First-principles data

AmIBr [Pnma, orthorhombic]; r²SCAN+rVV10; net magnetic moment μ 2.33 Bohr magnetons per atom
AgPt3O6 [Cmmm, orthorhombic]; DFT-r2SCAN; net magnetic moment μ 0.06 Bohr magnetons per atom
Ag5NiBr8 [Immm, orthorhombic]; r²SCAN+U+rVV10; net magnetic moment μ 0.00 Bohr magnetons per atom
Mg30MnAlO32 [P4/mmm, tetragonal]; r²SCAN+U; net magnetic moment μ 0.06 Bohr magnetons per atom
Na2IrBr6 [P-31m, trigonal]; r²SCAN+rVV10; net magnetic moment μ 0.11 Bohr magnetons per atom
YFe7Co5 [Imm2]; DFT-r2SCAN; net magnetic moment μ 2.12 Bohr magnetons per atom
Rb3LiCu2F9 [P-3m1, trigonal]; DFT-r2SCAN; net magnetic moment μ 0.00 Bohr magnetons per atom
MnSi2O5 [C2/c, monoclinic]; r²SCAN+U; net magnetic moment μ 0.00 Bohr magnetons per atom